| compound | space group | method | volume [Å³/atom] |
|---|---|---|---|
| GaAlTeSe | P3m1 | DFT-LDA | 26.4 |